Simulation summary

Ni2ZnAl (space group Fm-3m) by DFT-r2SCAN -> heat of formation -0.46 eV/atom
trigonal CdGa4ON4 (space group No. 156), NSP calculation by DFT-r2SCAN -> heat of formation -0.73 eV/atom
LiCa2Si (space group Fm-3m) by DFT-r2SCAN -> heat of formation -0.33 eV/atom
monoclinic Hf2TiN2 (space group No. 12) by DFT-r2SCAN -> heat of formation -1.61 eV/atom